Crystal, Space group, Theory, Result
SiS2, C2/c, r2SCAN+rVV10, m_h* along the lightest direction 1.44 m_0; m_h* along the heaviest direction 2.69 m_0; absolute VBM offset between spin channels 0.00 eV; separation ΔE between the top valence band and the next lower band at the hole band edge 0.35 eV
Ag2SnF6, P-31m, r2SCAN+rVV10, m_h* along the lightest direction 3.33 m_0; m_h* along the heaviest direction 7.22 m_0; absolute VBM offset between spin channels 0.00 eV; separation ΔE between the top valence band and the next lower band at the hole band edge 0.00 eV
anorpiment (arsenious sulfide), -, r2SCAN+rVV10, m_h* along the lightest direction 0.78 m_0; m_h* along the heaviest direction 3.17 m_0; absolute VBM offset between spin channels 0.00 eV; separation ΔE between the top valence band and the next lower band at the hole band edge 0.54 eV
chalcopyrite lithium gallium diselenide, -, r2SCAN+rVV10, m_h* along the lightest direction 0.56 m_0; m_h* along the heaviest direction 0.89 m_0; absolute VBM offset between spin channels 0.00 eV; separation ΔE between the top valence band and the next lower band at the hole band edge 0.20 eV
rhombohedral potassium lanthanum sulfide, R3̄m, r2SCAN+rVV10, m_h* along the lightest direction 1.42 m_0; m_h* along the heaviest direction 4.06 m_0; absolute VBM offset between spin channels 0.00 eV; separation ΔE between the top valence band and the next lower band at the hole band edge 0.00 eV
Mg2HgZnSe4, I-42m, r2SCAN+rVV10, m_h* along the lightest direction 0.87 m_0; m_h* along the heaviest direction 1.02 m_0; absolute VBM offset between spin channels 0.00 eV; separation ΔE between the top valence band and the next lower band at the hole band edge 0.00 eV
monoclinic Cs₂GeSe₃, C2/m, r2SCAN+rVV10, m_h* along the lightest direction 1.42 m_0; m_h* along the heaviest direction 3.59 m_0; absolute VBM offset between spin channels 0.00 eV; separation ΔE between the top valence band and the next lower band at the hole band edge 0.26 eV
tetragonal ordered Mg₀.₇₅Zn₀.₂₅Se, I4̄2m, r2SCAN+rVV10, m_h* along the lightest direction 1.12 m_0; m_h* along the heaviest direction 1.12 m_0; absolute VBM offset between spin channels 0.00 eV; separation ΔE between the top valence band and the next lower band at the hole band edge 0.00 eV
hexagonal digallium trisulfide, P6₃cm, r2SCAN+rVV10, m_h* along the lightest direction 0.57 m_0; absolute VBM offset between spin channels 0.00 eV; separation ΔE between the top valence band and the next lower band at the hole band edge 0.07 eV